First-principles data

A full inhibitor layer of 3-hexyne (bound by hexyne → C6H10*) on disordered RuO₂/Ru(0001) with 3.8 OH nm⁻², a stand-in for ruthenium's native oxide (surface cell area 1.57 nm², 0.6 molecules nm⁻²) was studied in r2SCAN+rVV10 (remark: one more molecule would fit; one patch of a glass that a learned potential made), where its mean length of the C-O bonds to the surface equals 1.35 Å, its mean Bader charge of a molecule's largest adsorbed fragment equals 1.42 e and its change in the cell's dipole moment from the uninhibited surface (positive if its positive end points outward) equals 0.80 e Å.